When trigonal NaTlRe₂O₈ (sodium thallium rhenium oxide) (P-3m1, trigonal) is calculated with r²SCAN+rVV10, the V/N is 18.8 Å³/atom.
We ran r2SCAN meta-GGA on tetragonal LiGaH₄ (lithium gallium hydride) (I-4, tetragonal) and found that its V/N is 14.1 Å³/atom.
We ran r²SCAN+rVV10 on Cd2SnSe4 (P-42m) and found that its V/N is 28.7 Å³/atom.
When BaAl2S4 (I422) is calculated with r²SCAN+rVV10, the V/N is 25.2 Å³/atom.
We ran r2SCAN meta-GGA on LiYTl2 (Fm-3m) and found that its V/N is 24.3 Å³/atom.
We ran rev-vdW-DF2 on tetragonal BeI₂Cl₄ (P-4, tetragonal) and found that its V/N is 38.6 Å³/atom.
When Na2BaUOS4 (Imm2) is calculated with r2SCAN meta-GGA, the V/N is 25.4 Å³/atom.
When rhombohedral Pt-Ga-Al compound Pt₄Ga₃Al (R3, rhombohedral) is calculated with r2SCAN meta-GGA, the V/N is 14.8 Å³/atom.